Simulation summary

Formula	Space group	Case	Theory	Remark	Result
Pt5Pd3Cr2	Pm, monoclinic	-	HSE06 hybrid DFT	not the ground state; doubtful: the cell isn't fully relaxed	average DOS within approximately ±0.4 eV of the Fermi level 0.638 states/eV per atom; spin polarization ratio near the Fermi energy 41.01 %; largest atomic spin magnetic moment 3.624 μB; ΔE_mix vs. I4/m CrPd4 and I4/m CrPt4 0.741 meV atom⁻¹
TiHf3C2N2	P4/mmm, tetragonal	neutral titanium antisite on the hafnium site (Ti_Hf) (next to 2 C and 4 N), periodic cell with 32 atoms	r2SCAN meta-GGA	-	average DOS within approximately ±0.4 eV of the Fermi level 0.283 states/eV per atom
Mg2Pd5P2	P4/mmm	Ag substituting for Pd (14-fold site), 1 in 20	HSE06 hybrid DFT	-	average DOS within approximately ±0.4 eV of the Fermi level 0.177 states/eV per atom
MoNbO5	P4/nmm, tetragonal	-	WC	-	average DOS within approximately ±0.4 eV of the Fermi level 0.300 states/eV per atom